Simulation summary

| formula | space group | case | functional | result |
|---|---|---|---|---|
| LaAg<sub>2</sub>Al<sub>2</sub> | I4/mmm, No. 139 | biaxially strained by +0.75% in the (110) plane | DFT-PBEsol | volume per atom 21.0 Å3/atom |
| TaNi2Al | Fm-3m | on the lattice of TaNi2Ga | DFT-PBEsol | mean nearest-neighbour (NN) spacing 2.557 Å; Al-site bond length averaged over the 8 nearest neighbours 2.557 Å |
| B<sub>2</sub>AsN | P-4m2, No. 115 | biaxially strained by +1% in the (001) plane | LDA (VWN) | theoretical E<sub>g</sub> 0.00 eV |
| BeZn<sub>3</sub>S<sub>4</sub> | P-43m, No. 215 | - | DFT-PBEsol | volume per atom 17.8 Å3/atom |